W diffusion along the coincidence interface of Ru(0001) with Ta-terminated WC-type TaN(0001), matched at 16:13 surface cells, rotated by 13.9°, TaN strained by 2.2% and 2.2%
functional: DFT-PBEsol
remark: the same calculation in r2SCAN missed its lab check; an idealized interface; metastable, as the host can rebuild around the defect
energy of the W_Ru–V_Ru pair relative to the most stable W state there: 1.54 eV